First-principles data

When ordered Hf2In0.25Ga0.25Al0.5N in Imm2, no. 44 is calculated with PET-MAD-S 1.6 (machine-learned potential), the Hill-averaged shear modulus GH is 104.8 GPa, the polycrystalline Young's modulus (Hill) is 251.6 GPa, the highest zone-center phonon frequency of the computed cell is 556.7 cm^-1, the Hf4GaAlN2–Hf4InAlN2 mixing energy (P-6m2 endmembers as reference) is 6.592 meV atom⁻¹, the Poisson's ratio νH in the Hill approximation is 0.201 and the aggregate compressional wave velocity VP is 4.996 km s⁻¹.

When Nb4MoGe3 in I4/mcm, no. 140 is calculated with HISS, the density of states N(E) averaged over approximately EF ± 0.4 eV is 0.445 states/eV per atom.

We ran PBEsol on Gd3CuO6(110) in P-1, no. 2 (11.8 Å slab) and found that its net magnetic moment μ is 2.10 Bohr magnetons per atom.

When the (110) surface of LaTaN2O in Pmc21 (9.9 Å film) is calculated with HSE06, the γ_surf is 1.72 J m-2.

When Sc3Zr3MnBi2 in P-62m is calculated with PBEsol, the density of states N(E) averaged over approximately EF ± 0.4 eV is 1.104 states/eV per atom, the near-EF spin polarization is 3.42 % and the maximum spin magnetic moment on a single atom is 0.941 μB.

We ran r2SCAN on Cs2BiF6(10-10) in P-3m1, no. 164 (16.8 Å slab) and found that its average nearest-neighbor distance is 2.338 angstrom, its film thickness measured between the outermost atomic centers is 14.70 angstrom and its shortest interatomic distance is 2.111 angstrom.

We ran revPBE0 on S-site As (As(S)) in Ba3SSe2 in C2/c, no. 15 (1 out of 6) (remark: doubtful: differences from other cells or methods may come from unequal k-meshes, smearings or other settings) and found that its maximum spin magnetic moment on a single atom is 0.340 μB.

When a neutral Ti-site vacancy (V(Ti)) in Ti6N in P-31m, no. 162 (28-atom supercell, N-rich conditions) is calculated with HSE06 (remark: doubtful: it includes the strain energy of another functional's geometry), the ΔEf is 2.75 eV.

When Cu-site Zn (Zn(Cu)) in CuHf2Bi3 in P-4m2, no. 115 (1 out of 4) is calculated with HSE06, the density of states N(E) averaged over approximately EF ± 0.4 eV is 0.422 states/eV per atom.

When a (11-20) surface slab of YIr2O6 (film thickness ~10 Å, plane indexed on the ordered lattice) is calculated with r2SCAN (remark: not the ground state; doubtful), the EA is 5.44 eV.

When the (11-20) surface of MgPbSnSe3 in P3m1 (10.3 Å film) is calculated with LDA, the ionization energy is 4.82 eV.

When Zr-site Hf (Hf(Zr)) in ZrCuGa in F-43m, no. 216 (1 out of 8) is calculated with PET-OMAD-S (machine-learned potential), the substitution energy E_sub is 0.24 eV.

When PbSe in P-3m1, no. 164 is calculated with r2SCAN, the a-axis length is 4.273 angstrom and the unit-cell parameter c is 7.558 angstrom.

When Hf2TaGe6(001) in C222, no. 21 (6.9 Å slab) is calculated with HSE06, the calculated energy gap is 0.00 eV.

When Na2LiRhH6(110) in Fm-3m, no. 225 (10.2 Å slab) is calculated with r2SCAN, the EA is 2.47 eV.

We ran HSE06 on a neutral Si-site vacancy (V(Si)) in PtSiSb in Pbca, no. 61 (cell size N_atoms = 24) and found that its calculated ε(lowest unoccupied) − ε(highest occupied) is 0.000 eV.